{"compound": "Pt3Si", "space_group": "Pnma", "system": "(100) surface, 13.8 Å film", "method": "HSEsol", "remark": "doubtful: it includes the strain energy of another functional's geometry", "E_surf [J m⁻²]": 2.03}
{"compound": "tetragonal VTi4Ge3 (101)", "space_group": "I4/mcm", "system": "6.6 Å film", "method": "r2SCAN meta-GGA", "electron work function [eV]": 3.80}